Simulation summary

compound & symmetry & system & theory & result \\
\hline
1T-Te2Zr & - & - & TASK & electronic DOS in a window of about ±0.4 eV centered on the Fermi energy 0.161 states/eV per atom \\
AlB2-type B2Ti & P6/mmm & phosphorus incorporated on the boron sublattice, 1 out of 16 & DFT (PBEsol) & substitution energy 2.46 eV \\